Computed values

ScSb (Fm-3m, #225) (under 16 GPa) was studied in PBEsol, where its near-Fermi-level density of states (DOS, window half-width ≈ 0.2 eV) equals 0.179 states/eV per atom and its mean Fermi velocity ⟨vF⟩ equals 7.820 10⁵ m/s. Ca3AsSb (Pmm2, #25) ((001) biaxial strain, ε∥ = +2%, ε⊥ = 0) was studied in PBE, where its average nearest-neighbor distance ⟨dNN⟩ equals 3.042 angstrom, its shortest center-to-vertex distance in the As coordination polyhedron equals 2.988 angstrom and its longest center-to-vertex distance in the As coordination polyhedron equals 3.080 angstrom.